Computed values

[DFT-r2SCAN] Rb2Au2SeTe(010) slab in Amm2, film 10.5 angstroms in thickness (remark: doubtful: the cells may differ in a second way, such as a distortion that only some of them made, so their differences needn't come from the stated change): theoretical band gap = 2.05 eV
[DFT (LDA)] Sc6Ge2PTe3 in C2/m: theoretical band gap = 0.00 eV